- rhombohedral Bi2MnTe4 (R-3m), two-dimensional crystal, 2 layers: PBE+U valence band maximum below the vacuum level 4.6 eV